{"formula": "Fe2F7", "sg": "Imma", "xc": "r2SCAN+U", "spin polarisation of the current along its most favourable direction [%]": 0.0, "maximum altermagnetic splitting ΔE_max [eV]": 0.00, "mean altermagnetic spin-splitting energy ⟨ΔE⟩ [eV]": 0.000, "stabilization energy of the best altermagnetic state over the best non-altermagnetic state [meV per magnetic atom]": -1.8}
{"formula": "tetragonal Li3RuO4", "sg": "#91", "xc": "r2SCAN", "spin polarisation of the current along its most favourable direction [%]": 0.0, "maximum altermagnetic splitting ΔE_max [eV]": 0.00, "mean altermagnetic spin-splitting energy ⟨ΔE⟩ [eV]": 0.000, "stabilization energy of the best altermagnetic state over the best non-altermagnetic state [meV per magnetic atom]": -4.8}